First-principles data

* the gas-phase protolysis Ni(CH2CHCH2)Cp + H2O2 → Ni(OOH)Cp + CH3CHCH2: PBE0-D3(BJ)//ωB97X-D3(BJ) (remark: the same calculation in ωB97M-V missed its lab check on transition metals' reaction enthalpies) ΔHr(T = 298 K) 6.0 kJ/mol